DFT results

pristine Ru(0001) compared with an amorphous Si3N4 surface carrying 4.3 NH2 and 4.3 NH groups per nm², initial uptake of bis(ethylcyclopentadienyl)ruthenium after the inhibitor iodoethane (100 Pa; a full layer wherever it stays), precursor supplied at 10 Pa by transition-state theory on r2SCAN+rVV10 (no better than guessing on published processes) (remark: this method missed its lab check on sticking probabilities; first steps on ideal surfaces, not a film's selectivity; one patch of a glass that a learned potential made; the slab has a lower form; this approach missed its lab check on selectivity; uptake on Ru(0001) is rough; uptake on Si3N4 is rough) => log10 of the uptake rate on Ru(0001) over that on Si3N4 (150 °C) 17.4, log10 of the uptake rate on Ru(0001) over that on Si3N4 (250 °C) 14.0, log10 of the uptake rate on Ru(0001) over that on Si3N4 (350 °C) 11.8